First-principles data

r²SCAN run on Ti3Mo2Zn [P4/mmm] finished: density ρ = 7.05 g/cm^3, cohesive energy Ec = 4.60 eV per atom, N(EF) = 1.056 per eV per atom
r²SCAN run on CdCl4Zn [I-4, No. 82] finished: density ρ = 3.14 g/cm^3, energy above the convex hull of competing phases = 46 meV per atom, cohesive energy Ec = 2.62 eV per atom
r2SCAN+rVV10 run on BiF6In [R-3, No. 148] finished: density ρ = 5.82 g/cm^3, energy above the convex hull of competing phases = 76 meV per atom, cohesive energy Ec = 3.99 eV per atom
r²SCAN run on GaLiPt2 [I4/mmm, No. 139] finished: density ρ = 14.26 g/cm^3, cohesive energy Ec = 4.74 eV per atom, N(EF) = 0.202 per eV per atom
r²SCAN run on Tl2TiS3 [P21/m] finished: density ρ = 6.38 g/cm^3, energy above the convex hull of competing phases = 21 meV per atom, cohesive energy Ec = 3.95 eV per atom
r²SCAN run on Ni2P7Si5 [Imm2, No. 44] finished: density ρ = 3.25 g/cm^3, cohesive energy Ec = 4.29 eV per atom, N(EF) = 0.175 per eV per atom
GGA-PBEsol run on AlSn2Y [P4/mmm, No. 123] finished: density ρ = 6.38 g/cm^3, N(EF) = 0.44 per eV per atom
vdW-DF-cx run on BiK [P4/mmm, No. 123] finished: density ρ = 6.24 g/cm^3, energy above the convex hull of competing phases = 21 meV per atom, N(EF) = 0.34 per eV per atom
GGA-PBEsol run on GaLi2Pd [F-43m, No. 216] finished: density ρ = 5.81 g/cm^3, N(EF) = 0.36 per eV per atom
r²SCAN run on Cu2InCrSe4 [Pm] finished: density ρ = 6.12 g/cm^3, energy above the convex hull of competing phases = 103 meV per atom, cohesive energy Ec = 3.46 eV per atom
r2SCAN+D4 run on AsLaTe [Pnma, No. 62] finished: density ρ = 6.62 g/cm^3, energy above the convex hull of competing phases = -52 meV per atom
r²SCAN run on lead bromochloride [Pmn2_1, No. 31] finished: density ρ = 5.12 g/cm^3, energy above the convex hull of competing phases = 40 meV per atom
r2SCAN+rVV10 run on In7LuP8S32 [I-4, No. 82] finished: density ρ = 3.22 g/cm^3, energy above the convex hull of competing phases = 27 meV per atom, cohesive energy Ec = 3.67 eV per atom
r²SCAN run on Be2Li3N5 [Pc, No. 7] finished: density ρ = 1.83 g/cm^3, cohesive energy Ec = 4.21 eV per atom
r²SCAN run on Bi2CsPt2 [P6_3/mmc, No. 194] finished: density ρ = 10.44 g/cm^3, energy above the convex hull of competing phases = 80 meV per atom, cohesive energy Ec = 3.64 eV per atom, N(EF) = 0.44 per eV per atom
r²SCAN run on Nb2CN [Pmmn] finished: density ρ = 7.96 g/cm^3, energy above the convex hull of competing phases = 87 meV per atom, cohesive energy Ec = 7.22 eV per atom, N(EF) = 0.37 per eV per atom
r2SCAN+rVV10 run on CsBrCl4 [P21/c] finished: density ρ = 3.12 g/cm^3, cohesive energy Ec = 2.16 eV per atom
r2SCAN+rVV10 run on potassium triselenide [Cmc2_1, No. 36] finished: density ρ = 3.51 g/cm^3, energy above the convex hull of competing phases = -43 meV per atom, cohesive energy Ec = 2.95 eV per atom [experimental value: density 3.31 g/cm³ (directly measured, not X-ray density)]
r2SCAN+rVV10 run on Ba3SbF4 [P4/mmm] finished: density ρ = 5.22 g/cm^3, energy above the convex hull of competing phases = 22 meV per atom, cohesive energy Ec = 5.08 eV per atom, N(EF) = 0.13 per eV per atom
r²SCAN run on Ca2S5Zr2 [P-3m1, No. 164] finished: density ρ = 3.57 g/cm^3, energy above the convex hull of competing phases = 136 meV per atom, cohesive energy Ec = 5.36 eV per atom, N(EF) = 0.51 per eV per atom
r2SCAN+D4 run on N2ZnZr [P-3m1, No. 164] finished: density ρ = 6.24 g/cm^3
GGA-PBE run on KPd3S2Zn [R-3m, No. 166] finished: density ρ = 4.80 g/cm^3, energy above the convex hull of competing phases = 122 meV per atom, cohesive energy Ec = 3.28 eV per atom, N(EF) = 0.28 per eV per atom
r²SCAN run on HScTe [P-6m2, No. 187] finished: density ρ = 5.75 g/cm^3, energy above the convex hull of competing phases = 14 meV per atom, cohesive energy Ec = 3.93 eV per atom
r2SCAN+rVV10 run on CsGaTe2 [C2/c] finished: density ρ = 4.88 g/cm^3, energy above the convex hull of competing phases = -63 meV per atom, cohesive energy Ec = 3.10 eV per atom